Computed values

We ran ωB97M-V//ωB97X-D3(BJ) on the gas-phase dissociation nPrSH → CH3CH2CHSH + H (parent molecule: 1-propanethiol) (remark: not checked against measurements) and found that its bond dissociation energy (BDE) at 0 K is 3.97 eV.
When a C atom (bonded to H and 2 C, and to Ni of the surface) of intact adsorbed hexafluoroacetylacetone (enol) on pristine NiSi(010) in the Pnma setting with b as the smallest lattice parameter (surface concentration Γ = 0.89 nm⁻²) is calculated with PBEsol ΔSCF on r²SCAN+rVV10 geometries (remark: not checked against measurements; the thin slab distorts; the surface is metastable, as it has a lower form), the core-level C 1s binding-energy shift (relative to C bonded to H and 2 C in gaseous Hhfac, after adding the adsorbate-free surface's work function) is -2.28 eV.
When the electron-induced heterolytic cleavage P(O)H2 → PH2⁺ + O⁻ in the gas phase is calculated with B2GP-PLYP-D3(BJ)//ωB97X-D3(BJ) (remark: not checked against measurements), the thermochemical threshold E_th(0 K) is 13.00 eV.
We ran HSE06 on an adatom of C on free-standing monolayer 1T-PtSe2 (remark: the same atoms are lower as another defect; such sites, shapes and spins missed their lab check) and found that its C atom height h relative to the outer atomic plane of the sheet at charge +1 is 0.15 Å, its atomic charge of C by Bader partitioning, total charge +1 is -0.59 e, its total spin magnetisation (q = 0) is 0.0 μ_B, its distance from C to the nearest Se atom, charge state q = 0 is 1.79 Å, its C atom height h relative to the outer atomic plane of the sheet at charge 0 is 0.10 Å and its atomic charge of C by Bader partitioning, total charge 0 is -0.46 e.
We ran harmonic transition-state theory on rev-vdW-DF2 on the reaction SiI* → I* + Si* on Si-terminated tetragonal MoSi2(112) (remark: this method missed its lab check on barriers) and found that its 300 °C reverse rate constant per site at unit coverages, log10(k/s⁻¹) is 6.4.
We ran r²SCAN + defect scattering theory on Al on Ru's site in Ru2Al3 (I4/mmm) (remark: not checked against measurements) and found that its Tr(Δρ_0)/(3c) (c → 0) is 44.4 μΩ cm per at.%, its a-axis residual resistivity per atomic percent in the dilute limit is 28.9 μΩ cm per at.% and its Δρ_0,c per at.% in the dilute limit is 75.4 μΩ cm per at.%.
We ran rev-vdW-DF2 on cyclo[C(CH)CCCHCH] adsorbed on Si-terminated NiSi2(111) and found that its Bader net charge Q_ads is -2.69 e, its ΔΦ upon adsorption (1 adsorbate per 1.15 nm²) is -0.28 eV and its ω_max of the adsorbate (harmonic) is 3111 cm^-1.
We ran RPBE on L12 TaRh3 (Pm-3m) (remark: not checked against measurements) and found that its S_F, summed over both spins is 30.6 Å⁻², its v_F (Fermi-surface average) is 5.88 ×10⁵ m/s and its Fermi-level DOS per atom is 0.539 states/(eV atom).
We ran r2SCAN on an O atom (bonded to 1 Ga and 3 Zn; 3.69 Å from the defect) at an O vacancy (charge 0; the missing O was bonded to 1 In, 1 Ga and 1 Zn; nearest metals In at 1.9 Å, Zn at 2.0 Å, Ga at 2.0 Å, Zn at 3.2 Å and Zn at 3.3 Å) in a-InGaZnO (In:Ga:Zn = 1:1:4) (remark: such values missed their lab check; a learned potential made the glass; it may ionize in a larger cell; the sign means little, as η is near 1) and found that its ¹⁷O C_Q is 2.23 MHz and its η (EFG) is 0.98.
When one Re atom on free-standing monolayer 1H-WSe2 with two Se vacancies, one in each face and as close as they can be (at its deepest site) is calculated with r²SCAN+rVV10, the distance from the sheet's mid-plane is 1.31 Å, the Q_B(Re) is -0.28 e, the Hirshfeld spin population of Re, N↑ − N↓ is 0.47 μ_B, the spin moment of the whole cell (N↑ − N↓) is 1 μ_B, the r_min(Re–W) is 2.38 Å and the r_min(Re–Se) is 2.78 Å.
We ran LAK on r²SCAN geometries on an O atom (bonded to 1 In and 3 Zn at 1.97 to 2.06 Å) in non-crystalline In-Zn oxide of metal composition In:Zn = 1:5 (quenched sample no. 1, free of defects) (remark: such values missed their lab check; a learned potential made the glass; the sign means little, as η is near 1) and found that its ¹⁷O C_Q is -2.12 MHz.
When SiMe3(NHSiMe3) adsorbed on Si(100)-(2×1), with one NH2 and one H on each dimer, and every NH2 on the same side of the row (molecular adsorbate, areal density 0.85 nm⁻²) is calculated with HSE06-D3//r²SCAN+rVV10 (remark: not checked against measurements), the E_slab+ads − E_slab − E_ads,free is -0.77 eV.
When an In atom (bonded to 5 O at 2.19 to 2.35 Å and 1 Ga at 2.96 Å; 1.9 Å from the defect's centre; 4.7 Å into the amorphous InGaZnO4 from the interface) at an O vacancy (charge 0; 6.5 Å into the amorphous InGaZnO4 from the interface) in a stack of HfO2 on InGaZnO4 (both amorphous) is calculated with r²SCAN ΔSCF on HSE06 geometries (remark: atoms' shifts narrowly missed their lab check; one small model of the interface), the In 3d BE shift vs. the same atom without the defect is 0.07 eV.
We ran r2SCAN on an O atom (bonded to 4 In; 3.04 Å from the defect) at an O vacancy (charge 0; the missing O was bonded to 3 In; nearest metals In at 1.8 Å, In at 2.3 Å, In at 2.3 Å, In at 3.1 Å and In at 3.6 Å) in a-InGaZnO (In:Ga:Zn = 10:1:1) (remark: such values missed their lab check; a learned potential made the glass; it may ionize in a larger cell) and found that its ¹⁷O C_Q is 3.49 MHz and its η (EFG) is 0.64.
When the HfF3(OH2) + F⁺ + 2e⁻ channel in the electron ionization of gas-phase HfF4(OH2) is calculated with r²SCAN-D4//ωB97X-D3(BJ) (remark: not checked against measurements), the thermochemical threshold E_th(0 K) is 24.47 eV.
When the gas-phase dissociative ionization e⁻ + Mo(NtBu)(NH2) → Mo(NH2) + NtBu⁺ (rearranged) + 2 e⁻ is calculated with B2GP-PLYP-D3(BJ)//ωB97X-D3(BJ) (remark: not checked against measurements; a structure keeps a stray imaginary mode), the thermochemical threshold E_th(0 K) is 11.02 eV.
When the loss of H⁺ from the NH3OH⁺ cation to give neutral NH2OH in water (ligand, in any protonation state: hydroxylamine) is calculated with LC-ωPBE-D3(BJ)/SMD//B3LYP-D4 with no outer waters and a literature proton hydration energy (remark: the same calculation in ωB97M-V/SMD missed its lab check; the method's mean absolute error on like measurements is 3.8 log units), the −log₁₀ K_a (T = 25 °C) is 2.9.
We ran transition-state theory on r²SCAN+rVV10 on bis(ethylcyclopentadienyl)ruthenium adsorbed on a full inhibitor layer of butylphosphonic acid (bound by BuPO3H2 → PC4H10O3* + ½ H2; 5.4 per nm²), less one molecule per cell, on bare W(110) (1.48 nm² cell) (remark: not checked against measurements; the reference layer relaxed to a lower form; with estimated vibrations) and found that its decadic logarithm of the molecular desorption rate constant in s⁻¹ at 150 °C is 12.7.
We ran r²SCAN with semicore states on a Zn atom (bonded to 4 O at 1.90 to 2.10 Å) in amorphous In-Ga-Zn oxide (In:Ga:Zn = 5:1:3) (defect-free, quenched sample 3) (remark: such values missed their lab check; a learned potential made the glass) and found that its ⁶⁷Zn quadrupole coupling C_Q (eQV_zz/h) is 24.6 MHz.
We ran ωB97M-V/SMD//B3LYP-D4 on Si-Si bond cleavage in SiH(SiH3)(OH)-SiH3 (a cluster model of silicon) by HF in aqueous solution (associative pathway, 3 additional explicit waters, etchant concentration 1 mol/L) (remark: this method missed its lab check) and found that its Gibbs free energy barrier at 25 °C (largest rise from the reactants or any preceding minimum) is 84.7 kJ mol⁻¹, its lg(k/s⁻¹) per bond from Eyring theory at 25 °C and c(etchant) = 1 mol/L is -2.1 and its Eyring log(k_2/M⁻¹ s⁻¹) per bond at 25 °C and infinite dilution is -2.1.
When an isolated system of one neutral carbon atom and one neutral silicon atom (lowest-energy state found, with respect to the isolated atoms) is calculated with scalar-relativistic ωB97M-V (remark: not checked against measurements), the interatomic potential at 0.07 Å is 10891.7 eV, the interatomic potential at 0.1 Å is 6467.3 eV, the interatomic potential at 0.125 Å is 4544.7 eV, the interatomic potential at 0.15 Å is 3359.2 eV, the interatomic potential at 0.2 Å is 2039.9 eV and the interatomic potential at 0.25 Å is 1344.9 eV.
We ran HSE06 on Ge at the Hf position (Ge_{Hf}) in HfZrO4 (HZO) (Pc) (polar orthorhombic phase, Hf and Zr in alternate (001) planes, charge -1, spin 1/2, about C1 symmetry, nucleus: O with 1 Hf at 2.09 Å, 2 Zr at 2.10 to 2.22 Å and 1 Ge at 2.39 Å, 2.39 Å from the atom with the most spin) (remark: this charge is never the stable one) and found that its oxygen-17 hyperfine interaction tensor eigenvalue closest to zero is -19.6 MHz, its ¹⁷O HFC principal value A_ii (second largest in magnitude) is -19.7 MHz, its ¹⁷O HFC principal value A_ii (greatest in magnitude) is -38.7 MHz and its core-polarization contribution to the ¹⁷O isotropic hyperfine coupling constant is 4.72 MHz.
When the C4H4NO2 monoanion in an aqueous medium (singlet; ligand, in any protonation state: succinimidate) is calculated with B3LYP-D4/C-PCM with no outer waters, the ZPE correction is 205.7 kJ mol⁻¹.
When an isolated system of one neutral argon atom and one neutral iron atom (lowest-energy state found, with respect to the isolated atoms) is calculated with scalar-relativistic CCSD(T) (remark: not checked against measurements; less sure, as one determinant describes the pair poorly), the interatomic potential at 1.5 Å is 10.15 eV and the interatomic potential at 2.2 Å is 1.152 eV.
When an adlayer of CH3CH(CH2)CH3 on Al-terminated RuAl(100) (1.07 nm² cell) is calculated with RPBE//rev-vdW-DF2 (remark: not checked against measurements; at best metastable in rev-vdW-DF2; a forced packing, past saturation), the average formation energy per adsorbate with respect to CH4 and H2 gases, 7.4 adsorbates/nm² is 5.91 eV.
We ran r²SCAN on rescaled PBEsol geometries on an unsupported nanowire of diameter 0.93 nm with its axis along [111], made of Pt (platinum) (Fm-3m) (31 atoms in one repeat length) (remark: not checked against measurements) and found that its excess energy with respect to bulk at 0 K is 0.901 eV atom⁻¹ and its energy relative to bulk, normalised to the nominal surface area (T = 0 K) is 2.21 J/m2.
When an O atom (neighbours Ga at 2.01 Å (which has 5 O), In at 2.20 Å (5 O), In at 2.20 Å (5 O), In at 2.27 Å (5 O)) in a-InGaZnO (In:Ga:Zn = 3:1:1) (quenched sample no. 3, free of defects) is calculated with HSE06 ΔSCF on r²SCAN geometries (remark: not checked against measurements; a learned potential made the glass), the ΔE_B(O 1s) with respect to the pristine-film O average is -0.07 eV.
When an O atom (bonded to 1 In and 2 Ga; 3.58 Å from the defect) at interstitial H (charge +1; as a hydroxyl; nearest metals In at 2.6 Å, Zn at 2.6 Å, Ga at 2.7 Å, In at 2.8 Å and Zn at 2.8 Å) in low-density amorphous InGaZnO4 (5.24 g/cm³) is calculated with LAK on r²SCAN geometries (remark: such values missed their lab check; a learned potential made the glass), the ¹⁷O C_Q is 4.11 MHz.
We ran r²SCAN+rVV10 on 3-hexyne adsorbed on AlN(0001) with θ(NH2) = 0.75 and θ(NH3) = 0.25 per top-layer Al atom (slab cell with a surface area of 1.00 nm²) (remark: not checked against measurements; the polar slab has an unscreened field) and found that its adsorption energy of the intact molecule, negative when bound is -0.55 eV.
We ran CCSD(T)//ωB97X-D3(BJ) on the electron-induced heterolytic cleavage ZrF(OH) → Zr(OH)⁺ + F⁻ in the gas phase (remark: not checked against measurements; a ground state's spin is unsure) and found that its thermochemical threshold E_th(0 K) is 9.54 eV.
We ran ωB97M-V/SMD//B3LYP-D4 on the aqueous cleavage of the Si-C bond of Si(CH3)3-CH3 (a cluster model of a low-k organosilicate) by acid hydrolysis with H3O⁺ (3 further explicit waters, etchant at 1 mol/L, dissociative path) (remark: this method missed its lab check; the change with temperature is unreliable; probably too high, as the hydronium must stay beside the bond) and found that its Gibbs free energy barrier at 80 °C (largest rise from the reactants or any preceding minimum) is 165.2 kJ mol⁻¹, its lg(k/s⁻¹) per bond from Eyring theory at 80 °C and c(etchant) = 1 mol/L is -11.6, its Gibbs free energy barrier at 160 °C (largest rise from the reactants or any preceding minimum) is 178.7 kJ mol⁻¹ and its lg(k/s⁻¹) per bond from Eyring theory at 160 °C and c(etchant) = 1 mol/L is -8.6.
When the dissociation step Ti(CH2)(CH3)(a) → Ti(CH3)(a) + CH2(a) on the Si-terminated C49-TiSi2(021) slab (bulk cell with a < c < b) is calculated with rev-vdW-DF2, the stretched Ti-C bond length in the TS geometry (bond breaking) is 2.68 Å, the magnitude of the TS imaginary frequency with the slab atoms held fixed is 192 cm^-1, the net Bader charge of the adsorbate at the transition state is -0.24 e and the ZPE correction to the forward barrier is 0.00 eV.